Calculated properties

Formula	Space group	System	Method	Remark	Result
CaLa4Au5	P4/mmm, No. 123	(110) facet, slab thickness = 10.4 Å	PBEsol	-	E_surf 0.78 J m⁻²
D019 Fe3Ga	P63/mmc	Pt substituting for Ga, 1 in 6	rMS-RPBEl	-	electronic density of states near the Fermi level (within about 0.4 eV) 0.801 states/eV per atom; spin polarisation near the Fermi level -23.15 %; M_tot per cell 41.64 Bohr magnetons; largest local spin magnetic moment μ_spin 2.362 Bohr magnetons
YTi2Rh2	I4/mmm, No. 139	neutral antisite Ti on the Rh sublattice, periodic cell with 25 atoms	optB88-vdW	-	electronic density of states near the Fermi level (within about 0.4 eV) 0.965 states/eV per atom
Ni3CuAl2	P4/mmm, No. 123	(110) facet, slab thickness = 8.2 Å	HISS	-	E_vac − E_F 4.79 eV
MnMo11Ru4C8N8	P3m1, No. 156	-	r²SCAN+SOC	-	electronic density of states near the Fermi level (within about 0.4 eV) 0.530 states/eV per atom
stannite Cu2HgSnSe4	I-42m, No. 121	Rh at the Cu position, 1 out of 8	r²SCAN	doubtful: the moment doesn't fit the electron count, so bands are partly filled on this k-mesh	M_tot per cell 1.031 Bohr magnetons; largest local spin magnetic moment μ_spin 0.555 Bohr magnetons
In3La2YGa3	Amm2, No. 38	-	PET-OMAD-S (machine-learned potential)	-	compression modulus 61 GPa
Sb2Te5	C2/m	sheet, 1 layer	MS-PBEl	-	theoretical minimum direct energy gap 1.075 eV